First-principles data

binary-encounter-Bethe (BEB) theory on G0W0 levels//ωB97X-D3(BJ) run on gaseous SH(OEt), name: ethoxohydridosulfur (remark: not checked against measurements) finished: E(σ_max) for electron-impact ionization = 74 eV
binary-encounter-Bethe (BEB) theory on G0W0 levels//ωB97X-D3(BJ) run on gaseous SiMe2(NH2), name: amidodimethylsilicon (remark: not checked against measurements) finished: E(σ_max) for electron-impact ionization = 68 eV
binary-encounter-Bethe (BEB) theory on G0W0 levels//ωB97X-D3(BJ) run on gaseous AlCl(NHMe), name: chloro(methylamido)aluminium (remark: not checked against measurements) finished: E(σ_max) for electron-impact ionization = 66 eV
binary-encounter-Bethe (BEB) theory on G0W0 levels//ωB97X-D3(BJ) run on gaseous nPrSH, name: 1-propanethiol (remark: not checked against measurements) finished: E(σ_max) for electron-impact ionization = 68 eV
binary-encounter-Bethe (BEB) theory on G0W0 levels//ωB97X-D3(BJ) run on gaseous CdH2, name: cadmium dihydride (remark: not checked against measurements) finished: E(σ_max) for electron-impact ionization = 76 eV
binary-encounter-Bethe (BEB) theory on G0W0 levels//ωB97X-D3(BJ) run on gaseous Htfac, name: trifluoroacetylacetone (enol) (remark: not checked against measurements) finished: E(σ_max) for electron-impact ionization = 96 eV
binary-encounter-Bethe (BEB) theory on G0W0 levels//ωB97X-D3(BJ) run on gaseous SnMe2F, name: fluorodimethyltin (remark: not checked against measurements) finished: E(σ_max) for electron-impact ionization = 73 eV
binary-encounter-Bethe (BEB) theory on G0W0 levels//ωB97X-D3(BJ) run on gaseous TeH(NEt2), name: (diethylamido)hydridotellurium (remark: not checked against measurements) finished: E(σ_max) for electron-impact ionization = 66 eV
binary-encounter-Bethe (BEB) theory on G0W0 levels//ωB97X-D3(BJ) run on gaseous ZnEt(OEt), name: ethoxo(ethyl)zinc (remark: not checked against measurements) finished: E(σ_max) for electron-impact ionization = 82 eV
binary-encounter-Bethe (BEB) theory on G0W0 levels//ωB97X-D3(BJ) run on gaseous AlH(NHtBu), name: (tert-butylamido)hydridoaluminium (remark: not checked against measurements) finished: E(σ_max) for electron-impact ionization = 68 eV
binary-encounter-Bethe (BEB) theory on G0W0 levels//ωB97X-D3(BJ) run on gaseous SbCl3(PH3), name: trichloro(phosphine)antimony (remark: not checked against measurements) finished: E(σ_max) for electron-impact ionization = 62 eV
binary-encounter-Bethe (BEB) theory on G0W0 levels//ωB97X-D3(BJ) run on gaseous AlMe2(GeH3), name: (germyl)dimethylaluminium (remark: not checked against measurements) finished: E(σ_max) for electron-impact ionization = 60 eV
binary-encounter-Bethe (BEB) theory on G0W0 levels//ωB97X-D3(BJ) run on gaseous SiCl3(NSi2H6), name: trichloro(disilylamino)silane (remark: not checked against measurements) finished: E(σ_max) for electron-impact ionization = 68 eV
binary-encounter-Bethe (BEB) theory on G0W0 levels//ωB97X-D3(BJ) run on gaseous PFCl, name: chlorofluorophosphorus (remark: not checked against measurements) finished: E(σ_max) for electron-impact ionization = 76 eV
binary-encounter-Bethe (BEB) theory on G0W0 levels//ωB97X-D3(BJ) run on gaseous SiMe3, name: trimethylsilyl radical (remark: not checked against measurements) finished: E(σ_max) for electron-impact ionization = 66 eV
binary-encounter-Bethe (BEB) theory on G0W0 levels//ωB97X-D3(BJ) run on gaseous Al(iBu), name: isobutylaluminium (remark: not checked against measurements) finished: E(σ_max) for electron-impact ionization = 64 eV